First-principles data

1. MgRh₂Zn₂ (space group No. 127): r²SCAN real dielectric function ε1(633 nm) -3.5, imaginary part of the dielectric function at 633 nm 17
2. Hf₄InSnB₂ (space group No. 187): r²SCAN real dielectric function ε1(633 nm) 1.5, imaginary part of the dielectric function at 633 nm 14